Computed values

amorphous SiO2 with 4.1 OH per 100 Å² of surface, reaction O-H* + Cu(dmap)2 → O-Cu(dmap)* + Hdmap (Cu(dmap)2 = bis(1-dimethylamino-2-propoxo)copper) at a full inhibitor layer of (dimethylamino)trimethylsilane (bound by SiMe3(NMe2) + H* → SiC3H9* + C2H7N; 2.8 per nm²), less one molecule per cell,, 1.45 nm² cell by r²SCAN+rVV10 (remark: not checked against measurements; one patch of a glass that a learned potential made; the slab has a lower form) => energy of the separated products relative to the separated reactants 0.39 eV
bare (100) face of TiN, tricarbonyl(trimethylenemethane)ruthenium adsorbed on a full inhibitor layer of pentanenitrile (bound by BuCN → C5H8N* + ½ H2; 2.8 per nm²), 1.78 nm² cell by transition-state theory on optB88-vdW//r²SCAN+rVV10 (remark: not checked against measurements; its electronic state is in doubt; with estimated vibrations) => activation energy of non-dissociative desorption at 250 °C (Arrhenius) 1.01 eV, lg(k_des/s⁻¹), molecular desorption, T = 150 °C 7.2, lg(k_des/s⁻¹), molecular desorption, T = 250 °C 9.6, lg(k_des/s⁻¹), molecular desorption, T = 350 °C 11.1
clean Ru(0001), reaction HfCp(NMe2)3 → Hf(C5H5)(NMe2)2* + NMe2* (HfCp(NMe2)3 = (cyclopentadienyl)tris(dimethylamido)hafnium) at a full inhibitor layer of 1-octanethiol (bound by OctSH → C8H17S* + ½ H2; 5.7 per nm²), 1.57 nm² cell, gas at 10 Pa by transition-state theory on optB88-vdW//r²SCAN+rVV10 (remark: not checked against measurements; a structure isn't fully relaxed; a surface atom is drawn up, over an unknown barrier; from a constrained structure, not a true saddle; the final products' energy is unknown; the inhibitors move aside, over an unknown barrier; with estimated vibrations) => log10 of the net turnover frequency in s⁻¹ at 150 °C, neglecting competing reactions -90.5, log10 of the net turnover frequency in s⁻¹ at 250 °C, neglecting competing reactions -74.6, log10 of the net turnover frequency in s⁻¹ at 350 °C, neglecting competing reactions -63.7
clean W(110), reaction [C3H5O]* + MoCl5 → Cl* + [C3H5O]MoCl4 at a full inhibitor layer of acetone (bound by acetone → C3H5O* + ½ H2; 4.7 per nm²), 1.48 nm² cell by r²SCAN+rVV10 => partial charge of the reacting W atom at the transition state from Bader analysis 0.24 e, partial charge of the reacting O atom at the transition state from Bader analysis -1.19 e, partial charge of the reacting Mo atom at the transition state from Bader analysis 1.87 e, partial charge of the reacting Cl atom at the transition state from Bader analysis -0.63 e
amorphous HfO2 with 6.7 OH per nm², carrying the product of O-H* + Ru(cymene)(chd) → O-Ru(cymene)(chd·H)*, reaction Ru(cymene)(chd·H)* + H2 → Ru(chd·H)(H2)* + cymene (with the co-reactant's H-H bond parted), 1.19 nm² cell, gas at 10 Pa by transition-state theory on r²SCAN+rVV10 (remark: not checked against measurements; a lower path may exist; a structure isn't fully relaxed; crowded by its periodic images; one patch of a glass that a learned potential made; the saddle may be that of another motion; with estimated vibrations) => lg(A/s⁻¹) for the forward reaction of the adsorbed reactant, T = 250 °C 12.6, log10 of the rate constant from the adsorbed state in s⁻¹ at 250 °C -0.5
Si0.5Ge0.5(100) carrying OH on the Si and H on the Ge of each dimer, alternately on either side of the row, reaction O-[C3H9Si]* + Ru(EtCp)2 → O-Ru(EtCp)* + [C3H9Si]EtCp (Ru(EtCp)2 = bis(ethylcyclopentadienyl)ruthenium) at a full inhibitor layer of (dimethylamino)trimethylsilane (bound by SiMe3(NMe2) + H* → SiC3H9* + C2H7N; 3.3 per nm²), 1.22 nm² cell by HSE06-D3(BJ)//r²SCAN+rVV10 (remark: not checked against measurements; from a constrained structure, not a true saddle; one random arrangement of the alloy) => transition-state energy referenced to the reactants at infinite separation 6.31 eV, reaction barrier from the adsorbed state 6.89 eV
clean distorted cubic-phase TaN(100), reaction Ru(EtCp)2 → C14H17Ru* + H* (by C-H scission, with the H going to the surface's N; Ru(EtCp)2 = bis(ethylcyclopentadienyl)ruthenium), 1.54 nm² cell by r²SCAN+rVV10 (remark: a structure isn't fully relaxed; the ideal slab's distortion is peculiar to this cell) => partial charge of the reacting Ta atom at the transition state from Bader analysis 1.82 e, partial charge of the reacting N atom at the transition state from Bader analysis -1.73 e, partial charge of the reacting C atom at the transition state from Bader analysis -0.46 e, partial charge of the reacting H atom at the transition state from Bader analysis 0.34 e
clean Mo(110), reaction [C6H5N]H* + Al(iBu)3 → [C6H5N]Al(iBu)2* + isobutane (Al(iBu)3 = triisobutylaluminium) at a full inhibitor layer of aniline (bound by aniline → C6H6N* + ½ H2; 2.6 per nm²), 1.54 nm² cell by r²SCAN+rVV10 => partial charge of the reacting N atom at the transition state from Bader analysis -1.27 e, partial charge of the reacting H atom at the transition state from Bader analysis 0.34 e, partial charge of the reacting Al atom at the transition state from Bader analysis 2.35 e, partial charge of the reacting C atom at the transition state from Bader analysis -0.57 e
clean Cu(111), reaction [C6H6N]* + Si2Cl6 → Cl* + [C6H6N]Si(SiCl3)Cl2 at a full inhibitor layer of aniline (bound by aniline → C6H6N* + ½ H2; 5.4 per nm²), less one molecule per cell,, 1.48 nm² cell, gas at 10 Pa by transition-state theory on rev-vdW-DF2//r²SCAN+rVV10 (remark: not checked against measurements; a higher saddle may lie on the way; a lower path may exist; from a constrained structure, not a true saddle; the top may be a constrained point on the way into the layer; with estimated vibrations) => log10 of the rate constant from the adsorbed state in s⁻¹ at 400 °C -7.1
AlN(0001), with NH2 on three in four of the top Al atoms and NH3 on the rest, carrying the product of N-H* + Mo(NMe2)4 → N-Mo(NMe2)3* + HNMe2, reaction Mo(NMe2)3* + H2 → MoH(NMe2)2* + HNMe2, 1.00 nm² cell by rev-vdW-DF2//r²SCAN+rVV10 (remark: not checked against measurements; its electronic state is in doubt; the gaseous product is hardly bound there; the polar slab has an unscreened field; the precursor's own reaction is doubtful; the reference surface relaxed to a lower form) => energy change of reaction from isolated reactants to adsorbed products 0.63 eV
hydroxylated rutile SnO2(110) with terminal and bridging OH at 4.7 and 4.7 per nm² respectively, reaction O-H* + Hf(NMe2)4 → O-Hf(NMe2)3* + HNMe2 (Hf(NMe2)4 = tetrakis(dimethylamido)hafnium) at a full inhibitor layer of (dimethylamino)trimethylsilane (bound by SiMe3(NMe2) + H* → SiC3H9* + C2H7N; 2.3 per nm²), 1.29 nm² cell, gas at 10 Pa by transition-state theory on HSE06-D3(BJ)//r²SCAN+rVV10 (remark: not checked against measurements; a product has no bond to the surface, and might desorb; a surface atom is drawn up, over an unknown barrier; from a constrained structure, not a true saddle; its electronic state is in doubt; may be too low, as electrons probably enter the slab's coarsely sampled conduction band; sensitive to the slab's thickness; with estimated vibrations) => log10 of the net turnover frequency in s⁻¹ at 250 °C, neglecting competing reactions -23.9, log10 of the net turnover frequency in s⁻¹ at 350 °C, neglecting competing reactions -20.9
amorphous MoO3 with 4.1 OH per nm² (a model of molybdenum's native oxide), carrying the product of Ru(dmbd)(CO)3 → Ru(dmbd)(CO)2* + CO, reaction Ru(dmbd)(CO)2* + H2 → Ru(dmbd)(CO)(H2)* + CO, 1.46 nm² cell, gas at 10 Pa by transition-state theory on r²SCAN+rVV10 (remark: not checked against measurements; from a constrained structure, not a true saddle; its electronic state is in doubt; one patch of a glass that a learned potential made; the precursor's own reaction is doubtful; with estimated vibrations) => lg(A/s⁻¹) for the forward reaction of the adsorbed reactant, T = 250 °C 14.0, log10 of the rate constant from the adsorbed state in s⁻¹ at 250 °C 1.0
amorphous Si3N4 with 4.3 NH2 and 4.3 NH per nm², carrying the product of Ru(PhEt)(Et-chd) → Ru(PhEt)* + Et-chd, reaction Ru(PhEt)* + H2 → Ru(H2)* + PhEt (with the co-reactant's H-H bond parted), 1.16 nm² cell by HSE06-D3(BJ)//r²SCAN+rVV10 (remark: not checked against measurements; a lower path may exist; from a constrained structure, not a true saddle; its edge-sharing tetrahedra may be unusually reactive; one patch of a glass that a learned potential made; the precursor's own reaction is doubtful; the reference surface relaxed to a lower form; the slab has a lower form; the surface rearranged as it relaxed) => transition-state energy referenced to the reactants at infinite separation 0.75 eV
amorphous WO3 with 4.1 OH per nm² (a model of tungsten's native oxide), HfCl4 adsorbed on a full inhibitor layer of butylphosphonic acid (bound by BuPO3H2 + OH* → PC4H10O3* + H2O; 1.4 per nm²), less one molecule per cell,, 1.46 nm² cell by transition-state theory on ωB97M-V//r²SCAN+rVV10 (remark: not checked against measurements; one patch of a glass that a learned potential made; with estimated vibrations) => activation energy of non-dissociative desorption at 250 °C (Arrhenius) 1.22 eV, lg(k_des/s⁻¹), molecular desorption, T = 150 °C 2.7, lg(k_des/s⁻¹), molecular desorption, T = 250 °C 5.5, lg(k_des/s⁻¹), molecular desorption, T = 350 °C 7.4
amorphous Al2O3 with 7.2 OH per 100 Å² of surface, reaction O-[C3H9Si]* + MoO2(acac)2 → O-MoO(acac)2(O[C3H9Si])* (MoO2(acac)2 = bis(acetylacetonato)dioxomolybdenum) at a full inhibitor layer of (dimethylamino)trimethylsilane (bound by SiMe3(NMe2) + H* → SiC3H9* + C2H7N; 2.7 per nm²), less one molecule per cell,, 1.11 nm² cell, gas at 10 Pa by transition-state theory on ωB97M-V//r²SCAN+rVV10 (remark: not checked against measurements; an unconfirmed saddle; crowded by its periodic images; one patch of a glass that a learned potential made; the slab has a lower form; with estimated vibrations) => log10 of the net turnover frequency in s⁻¹ at 150 °C, neglecting competing reactions -17.9, log10 of the net turnover frequency in s⁻¹ at 250 °C, neglecting competing reactions -13.5, log10 of the net turnover frequency in s⁻¹ at 350 °C, neglecting competing reactions -11.9
adsorbate-free TiN(100) paired with non-crystalline HfO2 bearing 6.7 OH per square nanometre, initial uptake of tetrakis(tert-butoxo)hafnium with no inhibitor, precursor at 10 Pa by transition-state theory on rev-vdW-DF2//r²SCAN+rVV10 (no better than guessing on published processes) (remark: this method missed its lab check on sticking probabilities; first steps on ideal surfaces, not a film's selectivity; one patch of a glass that a learned potential made; this approach missed its lab check on selectivity; uptake on TiN(100) may be too high) => decades of uptake selectivity, TiN(100) over HfO2, at 150 °C 0.0, decades of uptake selectivity, TiN(100) over HfO2, at 250 °C 0.0
bare C54-phase TiSi2(001), reaction Hf(MeCp)2Me(OMe) → Hf(MeCp)2(OMe)* + Me* (Hf(MeCp)2Me(OMe) = methoxo(methyl)bis(methylcyclopentadienyl)hafnium), 1.57 nm² cell, gas at 10 Pa by transition-state theory on optB88-vdW//r²SCAN+rVV10 (remark: r2SCAN+rVV10 missed its lab check on sticking probabilities; a lower, reacted state exists; its electronic state is in doubt; other bonds change too; the product can fall back, so it assumes a further step that takes 1 s; the saddle may be that of another motion; the slab has a lower form; with estimated vibrations) => log10 of the net turnover frequency in s⁻¹ at 150 °C, neglecting competing reactions 4.1, log10 of the net turnover frequency in s⁻¹ at 250 °C, neglecting competing reactions 4.1, log10 of the net turnover frequency in s⁻¹ at 350 °C, neglecting competing reactions 3.9, log10 of the net turnover frequency in s⁻¹ at 450 °C, neglecting competing reactions 1.7
hydroxylated monoclinic ZrO2(-111), with 4.5 bridging OH per nm², reaction O-H* + MoO2(acac)2 → O-MoO2(acac)* + Hacac (MoO2(acac)2 = bis(acetylacetonato)dioxomolybdenum), 1.33 nm² cell, gas at 10 Pa by transition-state theory on rev-vdW-DF2//r²SCAN+rVV10 (remark: this method missed its lab check on sticking probabilities; includes a rearrangement of the surface; with estimated vibrations) => log10 of the net turnover frequency in s⁻¹ at 150 °C, neglecting competing reactions 4.1, log10 of the net turnover frequency in s⁻¹ at 250 °C, neglecting competing reactions 4.0, log10 of the net turnover frequency in s⁻¹ at 350 °C, neglecting competing reactions 3.5, log10 of the net turnover frequency in s⁻¹ at 450 °C, neglecting competing reactions 2.7
bare WC(0001), ending in W, reaction Ru(dmbd)(CO)3 → Ru(dmbd)(CO)2* + CO* (Ru(dmbd)(CO)3 = tricarbonyl(2,3-dimethylbutadiene)ruthenium), 0.88 nm² cell, gas at 10 Pa by transition-state theory on rev-vdW-DF2//r²SCAN+rVV10 (remark: this method missed its lab check on sticking probabilities; a lower path may exist; other bonds change too) => log10 of the rate constant from the adsorbed state in s⁻¹ at 250 °C 6.4
Ge(100) (2×1) reconstructed surface with every dimer atom capped by one H, bis(ethylcyclopentadienyl)ruthenium adsorbed, 1.28 nm² cell, gas at 10 Pa by transition-state theory on optB88-vdW//r²SCAN+rVV10 (remark: not checked against measurements) => lg θeq for molecular adsorption at 250 °C, with no reactions considered -5.9